Relaxed structures from a DFT study of As on Ga's site at the P core of the 90° Shockley partial in GaP (F-43m)

They can include metastable forms and reference structures, such as a clean host or a free molecule. Learned potentials proposed many of the starting structures, and made any amorphous part.

The host after the guest has left (288 Ga and 288 P atoms), relaxed in r2SCAN:
576
Lattice="18.8726 -18.9398 0.0166 21.1277 18.9398 -0.0294 0 0 15.4207" pbc="T T T"
P 19.639 -16.179 0.041
Ga 21.845 -15.389 0.029
P 15.081 -12.995 0.037
P 21.742 -13.029 0.014
Ga 17.313 -12.213 0.027
P 10.562 -9.846 0.037
P 17.278 -9.848 0.014
Ga 12.807 -9.038 0.013
Ga 8.264 -5.873 0.029
P 8.174 -3.515 0.026
Ga 3.647 -2.757 0.035
Ga 1.043 0.396 0.05
Ga 36.318 3.581 0.03
P 16.078 5.955 -0.009
Ga 24.933 6.702 -0.01
Ga 31.691 6.702 0.029
P 18.292 9.086 0
P 24.96 9.068 0
Ga 13.87 9.82 0.01
Ga 20.502 9.875 -0.004
Ga 27.197 9.862 0.02
P 20.454 12.236 0.008
P 27.165 12.232 0.009
Ga 16.012 13 0.028
Ga 22.672 13.022 0.004
P 22.555 15.382 0.008
Ga 18.076 16.181 0.034
P 34.767 -3.573 0.076
P 3.291 -0.403 0.088
P 36.613 -0.396 0.06
Ga 7.593 0.387 0.058
Ga 34.357 0.417 0.101
P 34.084 2.775 0.061
Ga 29.463 3.441 0.099
P 29.452 5.842 0.054
P 13.831 12.172 0.051
Ga 30.425 -2.946 0.193
Ga 13.395 0.587 0.22
P 29.949 -0.632 0.63
Ga 11.17 0.582 1.289
P 27.86 -0.638 1.501
P 11.774 -3.423 1.791
Ga 27.337 -2.95 1.815
Ga 23.437 0.408 1.808
P 10.561 2.827 1.82
P 25.043 -12.992 1.911
Ga 20.649 -12.229 1.941
P 20.609 -9.868 1.929
P 27.218 -9.875 1.897
P 13.93 -9.826 1.949
Ga 29.442 -9.159 1.913
Ga 22.821 -9.086 1.919
Ga 16.173 -9.044 1.945
P 29.428 -6.827 1.909
P 16.205 -6.676 1.939
P 22.841 -6.728 1.905
Ga 25.056 -5.979 1.889
Ga 18.45 -5.902 1.924
Ga 11.711 -5.807 1.881
P 25.123 -3.617 1.86
P 18.579 -3.538 1.92
Ga 14.127 -2.692 1.895
Ga 20.827 -2.742 1.895
P 21.17 -0.389 1.876
Ga 16.843 0.402 1.932
P 4.072 2.759 1.939
P 17.052 2.766 1.908
P 23.721 2.76 1.874
Ga 26.005 3.514 1.865
Ga 6.244 3.601 1.896
Ga 19.265 3.564 1.903
Ga 12.724 3.668 1.886
P 19.365 5.926 1.911
P 26.072 5.889 1.905
P 12.769 5.995 1.91
Ga 8.372 6.726 1.864
Ga 14.981 6.724 1.917
Ga 21.585 6.721 1.91
P 14.981 9.069 1.934
P 21.613 9.085 1.923
P 28.343 9.062 1.948
Ga 17.181 9.861 1.927
Ga 23.84 9.874 1.927
P 17.134 12.218 1.941
P 23.806 12.24 1.934
Ga 19.334 13.016 1.937
Ga 26.037 13.045 1.938
P 19.214 15.376 1.942
Ga 21.412 16.173 1.934
P 21.101 18.534 1.938
P 16.327 -16.155 1.983
Ga 18.546 -15.367 1.97
P 18.432 -13.007 1.953
Ga 13.957 -12.2 1.969
Ga 9.444 -9.018 1.968
P 9.451 -6.624 1.952
Ga 31.61 -6.017 2.005
P 4.817 -3.53 1.969
Ga 33.68 -2.778 2.016
Ga 7.052 -2.685 1.993
P 14.646 -0.379 1.965
Ga 4.443 0.402 1.999
Ga 37.752 0.423 1.95
Ga 32.943 3.557 1.998
P 32.848 5.924 1.957
Ga 28.329 6.669 1.971
P 31.542 -3.664 2.098
P 33.313 -0.417 2.084
P 6.73 -0.331 2.108
P 30.702 2.686 2.062
Ga 31.041 0.353 2.427
P 11.319 -0.347 3.519
Ga 26.859 0.367 3.567
P 24.568 -0.412 3.691
P 23.91 -9.882 3.844
Ga 26.119 -9.122 3.828
P 26.117 -6.78 3.822
P 19.557 -6.701 3.845
P 12.818 -6.617 3.842
Ga 28.336 -6.094 3.828
Ga 21.781 -5.91 3.833
P 28.335 -3.77 3.776
P 21.914 -3.545 3.814
Ga 24.145 -2.759 3.792
Ga 17.477 -2.729 3.845
Ga 10.756 -2.638 3.771
Ga 20.1 0.41 3.828
P 27.173 2.705 3.78
P 13.752 2.765 3.801
P 20.364 2.769 3.822
P 7.285 2.882 3.844
Ga 9.484 3.647 3.766
Ga 15.958 3.551 3.83
Ga 22.607 3.563 3.804
P 16.049 5.913 3.841
P 22.704 5.928 3.829
P 9.472 5.987 3.786
Ga 11.677 6.736 3.836
Ga 18.259 6.706 3.838
Ga 24.948 6.71 3.83
P 11.668 9.07 3.84
P 18.28 9.065 3.85
P 24.98 9.086 3.848
P 19.65 -16.172 3.898
Ga 21.858 -15.381 3.887
P 15.099 -12.988 3.894
P 21.749 -13.023 3.869
Ga 17.327 -12.207 3.883
Ga 23.954 -12.236 3.853
P 10.567 -9.844 3.893
P 17.292 -9.844 3.868
Ga 19.52 -9.064 3.857
Ga 12.803 -9.007 3.87
Ga 15.086 -5.861 3.865
Ga 8.335 -5.765 3.885
P 34.821 -3.592 3.901
P 15.185 -3.493 3.865
P 8.354 -3.354 3.888
Ga 3.625 -2.765 3.888
P 3.294 -0.406 3.886
P 17.844 -0.382 3.89
P 36.729 -0.392 3.893
Ga 1.067 0.405 3.879
Ga 13.533 0.388 3.875
Ga 34.515 0.438 3.891
P 34.118 2.783 3.916
Ga 36.343 3.592 3.888
P 29.467 5.837 3.909
Ga 31.702 6.706 3.885
Ga 13.88 9.822 3.864
Ga 20.491 9.863 3.852
Ga 27.221 9.902 3.865
P 13.854 12.165 3.896
P 20.447 12.224 3.862
P 27.217 12.291 3.861
Ga 16.037 12.989 3.873
Ga 22.663 13.014 3.86
P 22.54 15.373 3.863
Ga 18.12 16.18 3.876
Ga 29.504 3.433 3.957
Ga 30.461 -2.938 4.062
Ga 7.722 0.574 4.109
P 30.051 -0.625 4.585
Ga 9.947 0.57 5.166
P 27.932 -0.588 5.401
Ga 25.073 -5.954 5.748
P 25.165 -3.592 5.729
Ga 27.383 -2.893 5.689
Ga 20.841 -2.744 5.739
P 21.219 -0.395 5.719
Ga 23.477 0.408 5.651
P 10.528 2.816 5.676
P 23.723 2.762 5.72
Ga 25.996 3.524 5.702
Ga 12.73 3.571 5.736
Ga 19.259 3.556 5.746
P 12.759 5.926 5.748
Ga 8.376 6.724 5.728
Ga 18.548 -15.369 5.833
P 18.435 -13.007 5.814
P 25.043 -12.987 5.793
Ga 13.962 -12.198 5.818
Ga 20.654 -12.225 5.8
P 20.616 -9.862 5.786
P 27.223 -9.868 5.757
P 13.934 -9.826 5.795
Ga 22.829 -9.074 5.769
Ga 29.436 -9.124 5.78
Ga 9.443 -9.018 5.816
Ga 16.176 -9.048 5.793
P 29.433 -6.784 5.778
P 16.213 -6.684 5.778
P 22.856 -6.714 5.761
P 9.448 -6.626 5.812
Ga 18.458 -5.905 5.77
Ga 11.707 -5.807 5.788
P 4.791 -3.555 5.809
P 18.593 -3.544 5.756
P 11.76 -3.418 5.781
Ga 33.745 -2.811 5.829
Ga 7.011 -2.698 5.799
Ga 14.085 -2.67 5.814
P 33.518 -0.438 5.801
Ga 4.282 0.394 5.849
Ga 16.692 0.411 5.809
Ga 37.801 0.421 5.816
P 4.065 2.764 5.804
P 17.033 2.765 5.761
Ga 6.247 3.604 5.794
P 19.36 5.922 5.763
P 26.069 5.897 5.751
P 32.858 5.925 5.813
Ga 14.964 6.701 5.77
Ga 21.584 6.712 5.757
Ga 28.32 6.687 5.804
P 14.975 9.053 5.788
P 21.609 9.076 5.776
P 28.338 9.074 5.794
Ga 17.18 9.843 5.78
Ga 23.837 9.86 5.776
P 17.142 12.198 5.792
P 23.796 12.226 5.786
Ga 19.339 13.011 5.795
Ga 26.024 13.026 5.784
P 19.225 15.372 5.804
Ga 21.424 16.175 5.8
P 21.16 18.544 5.805
P 16.329 -16.161 5.85
Ga 31.639 -6.042 5.852
P 31.614 -3.702 5.926
P 6.473 -0.384 5.871
P 14.398 -0.32 5.928
P 30.729 2.684 5.933
Ga 32.958 3.559 5.852
Ga 31.361 0.389 6.247
P 9.79 -0.375 7.376
Ga 26.869 0.389 7.48
Ga 24.137 -2.754 7.647
Ga 10.398 -2.665 7.622
P 24.567 -0.408 7.556
Ga 20.099 0.409 7.632
P 27.134 2.732 7.627
Ga 9.499 3.619 7.619
P 9.467 5.96 7.648
Ga 21.853 -15.379 7.747
P 21.755 -13.015 7.728
Ga 17.314 -12.214 7.741
Ga 23.951 -12.194 7.709
P 10.562 -9.848 7.747
P 17.281 -9.848 7.725
P 23.924 -9.843 7.699
Ga 19.512 -9.066 7.713
Ga 26.139 -9.079 7.682
Ga 12.805 -9.04 7.724
P 12.843 -6.663 7.694
P 19.548 -6.701 7.702
P 26.159 -6.721 7.68
Ga 28.375 -5.969 7.694
Ga 8.26 -5.873 7.74
Ga 15.103 -5.892 7.707
Ga 21.776 -5.912 7.687
P 28.443 -3.597 7.669
P 34.823 -3.637 7.749
P 8.17 -3.514 7.737
P 15.232 -3.533 7.694
P 21.905 -3.545 7.67
Ga 17.502 -2.747 7.684
P 17.86 -0.399 7.674
P 36.753 -0.413 7.749
Ga 34.551 0.379 7.711
P 7.338 2.771 7.7
P 20.356 2.766 7.669
P 13.824 2.884 7.687
Ga 16.012 3.615 7.69
Ga 22.601 3.557 7.652
P 22.695 5.919 7.682
P 29.443 5.867 7.74
P 16.077 5.959 7.699
Ga 11.678 6.703 7.671
Ga 18.281 6.733 7.695
Ga 24.938 6.691 7.685
Ga 31.687 6.7 7.733
P 11.671 9.041 7.676
P 18.29 9.088 7.713
P 24.96 9.061 7.704
Ga 13.877 9.809 7.722
Ga 20.502 9.873 7.708
Ga 27.195 9.86 7.722
P 20.453 12.233 7.725
P 27.162 12.231 7.717
Ga 16.042 12.954 7.723
Ga 22.671 13.019 7.72
P 22.553 15.38 7.731
Ga 18.117 16.156 7.739
P 19.648 -16.175 7.765
P 15.081 -13.002 7.751
Ga 3.646 -2.759 7.755
P 3.3 -0.404 7.819
Ga 1.059 0.4 7.798
Ga 7.588 0.387 7.772
P 34.095 2.725 7.777
Ga 29.436 3.479 7.777
Ga 36.319 3.575 7.753
P 13.849 12.154 7.767
Ga 30.661 -2.901 7.909
Ga 13.394 0.586 7.927
P 31.271 -0.614 8.461
Ga 11.171 0.581 8.997
P 11.774 -3.424 9.499
P 33.292 -0.591 9.465
P 27.684 -0.47 9.475
Ga 23.404 0.407 9.492
P 10.563 2.825 9.528
P 25.044 -12.99 9.621
P 20.611 -9.866 9.638
P 27.217 -9.873 9.605
Ga 29.438 -9.158 9.613
Ga 22.825 -9.076 9.628
P 29.426 -6.824 9.608
P 16.194 -6.692 9.647
P 22.851 -6.717 9.614
Ga 18.44 -5.911 9.629
Ga 25.067 -5.947 9.602
Ga 11.71 -5.809 9.59
P 25.157 -3.583 9.581
P 18.569 -3.545 9.622
Ga 27.368 -2.834 9.58
Ga 14.127 -2.692 9.602
Ga 20.815 -2.747 9.591
P 21.146 -0.393 9.567
Ga 16.849 0.401 9.627
P 17.056 2.766 9.613
P 23.707 2.758 9.578
Ga 25.985 3.519 9.583
Ga 6.247 3.602 9.608
Ga 19.271 3.562 9.606
Ga 12.726 3.664 9.593
P 19.367 5.925 9.62
P 26.063 5.892 9.614
P 12.772 5.99 9.615
Ga 8.372 6.728 9.572
Ga 14.983 6.721 9.63
Ga 21.589 6.716 9.617
P 21.613 9.08 9.635
Ga 17.181 9.858 9.646
Ga 23.842 9.867 9.636
P 23.805 12.234 9.648
P 16.32 -16.168 9.706
Ga 18.541 -15.372 9.69
P 18.428 -13.013 9.667
Ga 13.916 -12.246 9.675
Ga 20.647 -12.228 9.653
P 13.91 -9.86 9.658
Ga 16.155 -9.064 9.653
Ga 9.441 -9.02 9.676
P 9.449 -6.626 9.661
Ga 31.618 -6.072 9.734
P 4.817 -3.535 9.686
Ga 33.736 -2.914 9.689
Ga 7.051 -2.687 9.707
P 14.65 -0.38 9.668
Ga 4.445 0.402 9.725
Ga 37.713 0.409 9.711
P 4.077 2.759 9.654
Ga 32.838 3.438 9.684
P 32.795 5.843 9.657
Ga 28.316 6.677 9.669
P 14.982 9.065 9.652
P 28.338 9.067 9.653
P 17.13 12.215 9.669
Ga 19.33 13.011 9.658
Ga 26.036 13.039 9.651
P 19.205 15.37 9.677
Ga 21.404 16.17 9.661
P 21.077 18.531 9.682
P 6.731 -0.333 9.826
P 30.485 2.659 9.765
P 31.577 -3.738 9.858
Ga 29.819 0.375 10.006
P 11.326 -0.348 11.227
Ga 26.557 0.371 11.344
Ga 26.111 -9.134 11.536
P 26.102 -6.794 11.529
P 12.813 -6.627 11.55
Ga 28.322 -6.125 11.53
Ga 21.759 -5.925 11.537
P 28.308 -3.805 11.487
P 21.872 -3.562 11.519
Ga 24.09 -2.777 11.495
Ga 17.47 -2.734 11.55
Ga 10.759 -2.639 11.481
P 24.359 -0.417 11.459
Ga 20.081 0.409 11.53
P 27.067 2.697 11.538
P 13.756 2.765 11.51
P 20.36 2.765 11.532
Ga 15.963 3.547 11.539
Ga 9.487 3.644 11.474
Ga 22.602 3.56 11.518
P 22.704 5.925 11.541
P 9.472 5.982 11.492
Ga 11.678 6.726 11.539
Ga 24.947 6.708 11.547
P 11.668 9.057 11.536
P 19.649 -16.178 11.612
Ga 21.856 -15.385 11.599
P 15.061 -13.026 11.601
P 21.744 -13.028 11.579
Ga 17.298 -12.232 11.59
Ga 23.949 -12.242 11.562
P 10.558 -9.861 11.598
P 17.272 -9.867 11.576
P 23.903 -9.89 11.553
Ga 19.502 -9.081 11.564
Ga 12.793 -9.02 11.577
P 19.537 -6.717 11.552
Ga 15.08 -5.868 11.572
Ga 8.336 -5.768 11.595
P 15.18 -3.499 11.572
P 8.357 -3.357 11.598
Ga 3.621 -2.768 11.604
P 3.279 -0.41 11.607
P 17.831 -0.386 11.594
P 36.506 -0.41 11.583
Ga 1.044 0.397 11.612
Ga 13.541 0.387 11.582
Ga 34.172 0.372 11.62
P 34.029 2.733 11.609
P 7.289 2.878 11.553
Ga 36.287 3.548 11.588
P 16.052 5.909 11.554
P 29.426 5.86 11.626
Ga 18.261 6.704 11.552
Ga 31.679 6.683 11.587
P 18.278 9.067 11.57
P 24.98 9.084 11.561
Ga 13.878 9.807 11.587
Ga 20.491 9.86 11.566
Ga 27.222 9.895 11.578
P 13.845 12.148 11.637
P 20.443 12.223 11.583
P 27.219 12.285 11.573
Ga 16.019 12.985 11.605
Ga 22.66 13.01 11.575
P 22.535 15.371 11.584
Ga 18.077 16.178 11.6
P 34.781 -3.592 11.663
Ga 29.381 3.474 11.672
Ga 30.413 -2.943 11.76
Ga 7.732 0.571 11.819
P 29.787 -0.636 12.212
Ga 9.955 0.57 12.875
P 27.726 -0.673 13.086
P 25.084 -3.641 13.428
Ga 27.291 -2.985 13.386
Ga 23.357 0.42 13.406
P 10.531 2.817 13.386
Ga 12.733 3.57 13.446
Ga 8.373 6.71 13.434
P 16.298 -16.171 13.544
Ga 18.527 -15.383 13.533
P 18.417 -13.022 13.519
P 25.039 -12.996 13.502
Ga 13.944 -12.212 13.527
Ga 20.638 -12.24 13.506
P 20.597 -9.879 13.494
P 27.215 -9.888 13.463
P 13.923 -9.838 13.502
Ga 29.435 -9.162 13.479
Ga 16.166 -9.058 13.502
Ga 22.81 -9.097 13.477
Ga 9.442 -9.024 13.525
P 29.417 -6.834 13.471
P 16.203 -6.693 13.487
P 22.823 -6.741 13.467
P 9.449 -6.63 13.52
Ga 25.037 -5.996 13.454
Ga 18.446 -5.914 13.48
Ga 11.707 -5.811 13.496
P 4.796 -3.558 13.518
P 18.573 -3.553 13.467
P 11.762 -3.421 13.491
Ga 20.814 -2.755 13.452
Ga 7.016 -2.7 13.507
Ga 14.086 -2.672 13.524
P 21.14 -0.401 13.452
Ga 16.693 0.408 13.523
Ga 37.652 0.401 13.517
P 4.067 2.759 13.512
P 17.034 2.762 13.473
P 23.692 2.766 13.455
Ga 25.964 3.54 13.455
Ga 6.248 3.598 13.502
Ga 19.26 3.551 13.461
P 12.759 5.926 13.458
P 19.362 5.917 13.476
P 26.056 5.906 13.484
P 32.834 5.91 13.518
Ga 14.966 6.696 13.483
Ga 21.585 6.709 13.471
Ga 28.311 6.685 13.542
P 14.975 9.047 13.508
P 21.611 9.073 13.488
P 28.336 9.072 13.516
Ga 17.174 9.853 13.5
Ga 23.839 9.859 13.489
P 17.126 12.214 13.525
P 23.799 12.224 13.496
Ga 19.325 13.02 13.51
Ga 26.027 13.023 13.494
P 19.198 15.386 13.525
Ga 21.401 16.18 13.511
P 21.063 18.541 13.504
Ga 31.596 -6.027 13.569
Ga 33.649 -2.791 13.586
P 6.479 -0.386 13.578
P 33.203 -0.436 13.649
P 14.398 -0.321 13.64
Ga 4.29 0.391 13.554
P 30.653 2.707 13.614
Ga 32.904 3.541 13.559
P 31.518 -3.673 13.663
Ga 30.936 0.377 13.948
P 9.796 -0.375 15.085
Ga 26.78 0.352 15.121
P 28.311 -3.803 15.332
Ga 10.401 -2.666 15.331
P 24.502 -0.418 15.265
P 27.142 2.691 15.349
Ga 9.501 3.619 15.33
Ga 23.938 -12.218 15.417
P 23.898 -9.874 15.407
Ga 19.508 -9.07 15.423
Ga 26.111 -9.134 15.39
P 26.103 -6.795 15.384
P 12.843 -6.662 15.404
P 19.538 -6.706 15.413
Ga 28.322 -6.12 15.392
Ga 15.103 -5.892 15.419
Ga 21.764 -5.923 15.398
P 21.879 -3.556 15.383
P 15.231 -3.533 15.408
Ga 24.103 -2.77 15.352
Ga 17.5 -2.749 15.403
P 17.846 -0.401 15.402
Ga 20.078 0.409 15.377
P 7.339 2.77 15.41
P 20.348 2.765 15.392
P 13.822 2.886 15.4
Ga 16.012 3.612 15.403
Ga 22.588 3.564 15.383
P 22.692 5.924 15.402
P 9.467 5.959 15.359
Ga 11.678 6.701 15.384
Ga 18.281 6.731 15.405
P 11.668 9.039 15.39
